Crystal & Symmetry & System & Functional & Remark & Result & measured \\
\hline
Nb$_2$Cu(101) & #140 & film thickness 3.8 Å & r2SCAN+SOC & doubtful: it includes the strain energy of another functional's geometry & surface energy γ 2.24 J/m² & - \\
V$_2$Pt$_3$S$_3$Se$_7$ & - & atomically thin sheet & r²SCAN & doubtful & ionization energy 5.42 eV & - \\
Ba2Se3 & Cmc21 & (010) surface, 8.8 Å film & GGA-PBEsol & - & E$_{vac}$ − E$_{CBM}$ 3.81 eV & - \\
ordered Zr$_{0.5}$Ti$_{0.5}$Se$_2$ & #10 & - & HSE12s & - & DOS within ~0.4 eV of E$_F$ 0.041 states/eV per atom & - \\
HfCoAl2 & - & (001) film, about 13 Å thick (on the ordered crystal's own axes) & DFT-LDA & - & calculated band-gap energy 0.00 eV & - \\
orthorhombic WP(010) & - & film thickness 6.5 Å & r2SCAN+SOC & doubtful: it includes the strain energy of another functional's geometry & surface energy γ 2.11 J/m² & - \\
RuCu4Al5 & Cm & neutral Cu-on-Al antisite (next to 5 Cu and 1 Ru), 30-atom cell, from the pure elements & PET-MAD-S 1.6 (machine-learned potential) & doubtful: a label or description may not fit the structure that was computed & defect formation energy 0.89 eV & - \\
Ti$_{23}$PbAu$_8$ & #119 & - & BEEF-vdW & - & DOS within ~0.4 eV of E$_F$ 1.165 states/eV per atom & - \\
Ta$_5$VPt$_2$ & #115 & substitutional Al on the Pt site (Al$_\text{Pt}$), on 1 of 8 sublattice sites & r²SCAN & - & substitution energy E$_{sub}$ 0.83 eV & - \\
Y$_3$NiZn$_2$Al$_3$(10$\bar{1}$0) & #189 & film thickness 18.0 Å & BLYP & doubtful: it includes the strain energy of another functional's geometry & surface energy γ 1.14 J/m² & - \\
AsTe$_2$(0001) & #164 & film thickness 10.9 Å & HISS & doubtful: it includes the strain energy of another functional's geometry & surface energy γ 0.25 J/m² & - \\
Fe$_6$Co$_2$Pd$_3$Ni & #99 & substitutional Cr on the Fe site (Cr$_\text{Fe}$) (site 3 of 6), Cr doping level: 8.33% & GGA-PBEsol & doubtful & DOS within ~0.4 eV of E$_F$ 0.881 states/eV per atom; spin polarisation of the electronic states near the Fermi level -51.17 %; net spin magnetization integrated over the cell 36.27 μ_B; largest local magnetic moment (spin contribution) 2.907 μ_B & - \\
PtS & #84 & - & DSH & - & calculated widest band gap in the vicinity of the Fermi level 1.255 eV; calculated electronic gap between occupied and empty levels 1.255 eV & PtS (P42/mmc): optical gap 0.8 eV (298 K) \\
Ti$_2$WSi$_2$(100) & #127 & film thickness 9.7 Å & vdW-DF-cx & - & electron work function 4.03 eV & - \\
Pd$_3$Pb$_2$Se$_2$ & #166 & substitutional Sn on the Pb site (Sn$_\text{Pb}$) (6-fold site), on 1 of 8 sublattice sites & GGA-PBEsol & - & substitution energy E$_{sub}$ -0.09 eV & - \\
ZrNbCo$_4$ & #216 & neutral Co vacancy defect (Vac$_\text{Co}$), 24-atom cell, chemical potentials of the pure elements & HSE & doubtful: it includes the strain energy of another functional's geometry & defect formation energy 1.81 eV & - \\
Co$_5$Ni$_2$Ga & #38 & neutral Ni-on-Co antisite (Ni$_\text{Co}$) (site 1 of 3), 32-atom cell, chemical potentials of the pure elements & SevenNet-0 (machine-learned potential) & - & defect formation energy 0.10 eV & - \\
Pt$_2$GaSi & #11 & neutral Si vacancy defect (Vac$_\text{Si}$), supercell size: 32 atoms & v2-sregTM & - & DOS within ~0.4 eV of E$_F$ 0.309 states/eV per atom & - \\
FeN$_2$(010) & #58 & film thickness 4.6 Å & MACE-MPA-0 (machine-learned potential) & - & surface energy γ 0.66 J/m² & - \\
geikielite (MgTiO$_3$) & - & (10$\bar{1}$1)-oriented surface, film thickness 12.5 Å & GGA-PBEsol & - & E$_{vac}$ − E$_{CBM}$ 2.83 eV & - \\
Pt$_5$Zn$_3$ & #65 & - & r²SCAN & - & formation enthalpy -0.49 eV atom⁻¹ & - \\
Cu3Au-type Pt$_{3}$Sn & - & Sn-site Re, substitution level 1/8 & GGA-PBEsol & doubtful & net spin magnetization integrated over the cell 1.925 μ_B & - \\
In$_5$P$_3$S$_3$ & #6 & substitutional Se on the P site (Se$_\text{P}$) (site 2 of 2), on 1 of 9 sublattice sites & r2SCAN+D4+SOC & - & calculated widest band gap in the vicinity of the Fermi level 0.926 eV; calculated electronic gap between occupied and empty levels 0.000 eV & - \\
Nb6Mo5Co & Immm & - & HSE & - & DOS within ~0.4 eV of E$_F$ 0.473 states/eV per atom & - \\